{"formula": "freestanding (111)-oriented ZrO2 thin film 4 cation layers thick, cut from the ferroelectric orthorhombic Pca2_1 phase", "case": "polarized along c, with OH⁻ and H⁺ bound to the positive and negative surfaces respectively, each at a coverage of 1 per 46 Å²", "xc": "r2SCAN on r2SCAN+rVV10 geometries", "remark": "not checked against measurements", "γ_surf (mean of both faces, relative to the crystal and free H2O at 0 K) [J m-2]": 1.0, "E − E_ref (ref.: bulk monoclinic P21/c with isolated H2O at 0 K) [meV per cation]": 393.9, "bulk energy difference ΔE, parent phase minus monoclinic (P21/c) phase [meV per cation]": 50.0, "ΔE_rxn per pair of charges added to the faces (clean-slab reference, H2O consumed, exothermic if negative) [eV]": -2.033}
{"formula": "freestanding (111)-oriented film of cubic HfO2 (P-43m, 5 cation layers thick)", "case": "at +3% biaxial strain, bare, held to its symmetry", "xc": "one-shot HSE06 on r2SCAN+rVV10 orbitals and geometries", "remark": "not checked against measurements; keeps its phase only while its symmetry is held", "γ_surf (mean of both faces, relative to the equally strained crystal) [J m-2]": 1.4, "energy relative to the unstrained bulk monoclinic (P21/c) phase [meV per cation]": 638.0}
{"formula": "a free-standing (-111) film of 5 cation layers cut from monoclinic (P21/c) Hf0.5Zr0.5O2", "case": "Hf and Zr in alternate planes, with 4 H2O taken up on each face per 44 Å² cell", "xc": "PBEsol on r2SCAN+rVV10 geometries", "remark": "the same calculation in r2SCAN+rVV10 missed its lab check", "γ_surf (mean of both faces, relative to the crystal and free H2O at 0 K) [J m-2]": -0.5, "integral adsorption energy per H2O, starting from the uncovered film (negative for exothermic uptake) [eV]": -1.125}